Task: estimate the r²SCAN result for an In atom (neighbours O at 2.13, 2.17, 2.20, 2.20, 2.26 and 2.27 Å; nearest metal Zn at 3.18 Å; 4.9 Å from the defect) at an O vacancy holding one H (charge 0; as H on metal; the missing O was bonded to 3 In; nearest metals In at 2.0 Å, In at 2.2 Å, In at 2.4 Å, Zn at 3.4 Å and Zn at 3.5 Å) in amorphous In-Ga-Zn-O (In:Ga:Zn = 3:1:2) (remark: not checked against measurements; a learned potential made the glass; it may ionize in a larger cell; this method's Ga and In couplings were 30 to 70% too small in two measured radicals; the isotropic part lacks core polarization; this form is never the stable one in HSE06).
Answer: ¹¹⁵In Fermi contact hyperfine coupling 85.6 MHz, A_min(¹¹⁵In) (hyperfine principal value of smallest magnitude) 84.7 MHz, ¹¹⁵In hyperfine coupling tensor principal component (intermediate in magnitude) 84.8 MHz and principal ¹¹⁵In hyperfine coupling constant of greatest magnitude 87.2 MHz

Q: What does LAK on r2SCAN geometries give for an In atom (neighbours O at 2.08, 2.13, 2.14, 2.25, 2.27 and 2.36 Å; nearest metal Ga at 2.79 Å; 4.49 Å from the defect) at an O vacancy (charge +1; the missing O was bonded to 2 In and 2 Zn; nearest metals In at 1.9 Å, In at 2.2 Å, Zn at 2.4 Å, Zn at 3.1 Å and Zn at 3.6 Å) in amorphous InGaZnO4 of low density (5.53 g/cm³) (remark: not checked against measurements; a learned potential made the glass; the isotropic part lacks core polarization; this form is never the stable one in HSE06)?
A: The ¹¹⁵In Fermi contact hyperfine coupling is 74.9 MHz, the A_min(¹¹⁵In) (hyperfine principal value of smallest magnitude) is 73.9 MHz, the ¹¹⁵In hyperfine coupling tensor principal component (intermediate in magnitude) is 74.4 MHz and the principal ¹¹⁵In hyperfine coupling constant of greatest magnitude is 76.5 MHz.

Q: What does LAK on r2SCAN geometries give for an In atom (neighbours O at 2.03, 2.07 and 2.08 Å; nearest metal Ga at 2.93 Å; 1.49 Å from the defect) with the most spin in its sphere at an O vacancy (charge +1; the missing O was bonded to 1 In and 2 Ga; nearest metals In at 1.5 Å, Ga at 1.8 Å, Ga at 3.5 Å, Ga at 3.5 Å and In at 3.5 Å) in non-crystalline In-Ga oxide of metal composition In:Ga = 1:1 (remark: not checked against measurements; a learned potential made the glass; the isotropic part lacks core polarization; this form is never the stable one in HSE06)?
A: The ¹¹⁵In Fermi contact hyperfine coupling is 2334 MHz, the A_min(¹¹⁵In) (hyperfine principal value of smallest magnitude) is 2230 MHz, the ¹¹⁵In hyperfine coupling tensor principal component (intermediate in magnitude) is 2236 MHz and the principal ¹¹⁵In hyperfine coupling constant of greatest magnitude is 2537 MHz.

Task: estimate the HSE06 on r2SCAN geometries result for an In atom (neighbours O at 2.14, 2.15, 2.15, 2.15, 2.19 and 2.23 Å; nearest metal Zn at 2.88 Å; 4.49 Å from the defect) at interstitial H (charge 0; as H on metal; nearest metals Zn at 1.7 Å, In at 2.1 Å, Zn at 3.0 Å, Zn at 3.3 Å and In at 3.4 Å) in non-crystalline In-Zn oxide of metal composition In:Zn = 2:1 (remark: a learned potential made the glass; the structure isn't a minimum in HSE06; this method's Ga and In couplings were 30 to 70% too small in two measured radicals; the isotropic part lacks core polarization; this form is never the stable one in HSE06).
Answer: ¹¹⁵In Fermi contact hyperfine coupling -28.2 MHz, A_min(¹¹⁵In) (hyperfine principal value of smallest magnitude) -25.7 MHz, ¹¹⁵In hyperfine coupling tensor principal component (intermediate in magnitude) -29.3 MHz and principal ¹¹⁵In hyperfine coupling constant of greatest magnitude -29.6 MHz

Task: estimate the LAK on r2SCAN geometries result for an In atom (neighbours O at 2.12, 2.14, 2.18, 2.21, 2.26 and 2.57 Å; nearest metal Ga at 3.22 Å; 5.01 Å from the defect) at an O vacancy holding one H (charge 0; as H on metal; the missing O was bonded to 2 In and 1 Ga; nearest metals In at 1.8 Å, Ga at 1.9 Å, In at 2.4 Å, Ga at 3.2 Å and Ga at 3.3 Å) in non-crystalline In-Ga oxide of metal composition In:Ga = 1:2 (remark: not checked against measurements; a learned potential made the glass; it may ionize in a larger cell; the isotropic part lacks core polarization; this form is never the stable one in HSE06).
Answer: ¹¹⁵In Fermi contact hyperfine coupling 71.1 MHz, A_min(¹¹⁵In) (hyperfine principal value of smallest magnitude) 70.6 MHz, ¹¹⁵In hyperfine coupling tensor principal component (intermediate in magnitude) 70.6 MHz and principal ¹¹⁵In hyperfine coupling constant of greatest magnitude 72.1 MHz

Q: What does HSE06 on r2SCAN geometries give for an In atom (neighbours O at 2.06, 2.10, 2.15, 2.18 and 2.21 Å; nearest metal Zn at 3.07 Å; 4.63 Å from the defect) at an O vacancy holding one H (charge 0; as H on metal; the missing O was bonded to 2 In and 2 Zn; nearest metals Zn at 1.9 Å, In at 2.0 Å, Zn at 2.0 Å, In at 2.5 Å and In at 3.5 Å) in amorphous In-Ga-Zn-O (In:Ga:Zn = 2:1:3) (remark: not checked against measurements; a learned potential made the glass; it may ionize in a larger cell; this method's Ga and In couplings were 30 to 70% too small in two measured radicals; the isotropic part lacks core polarization; this form is never the stable one in HSE06)?
A: The ¹¹⁵In Fermi contact hyperfine coupling is 90.0 MHz, the A_min(¹¹⁵In) (hyperfine principal value of smallest magnitude) is 89.0 MHz, the ¹¹⁵In hyperfine coupling tensor principal component (intermediate in magnitude) is 89.0 MHz and the principal ¹¹⁵In hyperfine coupling constant of greatest magnitude is 92.0 MHz.

Task: estimate the HSE06 on r2SCAN geometries result for an In atom (neighbours O at 2.04, 2.10, 2.13 and 2.25 Å; nearest metal Ga at 3.07 Å; 2.04 Å from the defect) at an O vacancy (charge +1; the missing O was bonded to 2 In, 1 Ga and 1 Zn; nearest metals In at 2.0 Å, In at 2.0 Å, Ga at 2.2 Å, Zn at 2.5 Å and Zn at 3.6 Å) in amorphous In-Ga-Zn oxide (In:Ga:Zn = 1:3:2) (remark: not checked against measurements; a learned potential made the glass; this method's Ga and In couplings were 30 to 70% too small in two measured radicals; the isotropic part lacks core polarization; this form is never the stable one in HSE06).
Answer: ¹¹⁵In Fermi contact hyperfine coupling 1064 MHz, A_min(¹¹⁵In) (hyperfine principal value of smallest magnitude) 1031 MHz, ¹¹⁵In hyperfine coupling tensor principal component (intermediate in magnitude) 1033 MHz and principal ¹¹⁵In hyperfine coupling constant of greatest magnitude 1127 MHz

Q: What does HSE06 on r2SCAN geometries give for an In atom (neighbours O at 2.11, 2.12, 2.17, 2.17 and 2.21 Å; nearest metal Ga at 3.06 Å; 2.15 Å from the defect) at an O vacancy (charge +1; the missing O was bonded to 1 In and 2 Ga; nearest metals In at 2.1 Å, Ga at 2.2 Å, Ga at 2.4 Å, Ga at 3.2 Å and In at 3.8 Å) in amorphous In-Ga-Zn-O (In:Ga:Zn = 3:2:1) (remark: not checked against measurements; a learned potential made the glass; this method's Ga and In couplings were 30 to 70% too small in two measured radicals; the isotropic part lacks core polarization; this form is never the stable one in HSE06)?
A: The ¹¹⁵In Fermi contact hyperfine coupling is 93.0 MHz, the A_min(¹¹⁵In) (hyperfine principal value of smallest magnitude) is 87.0 MHz, the ¹¹⁵In hyperfine coupling tensor principal component (intermediate in magnitude) is 88.0 MHz and the principal ¹¹⁵In hyperfine coupling constant of greatest magnitude is 105 MHz.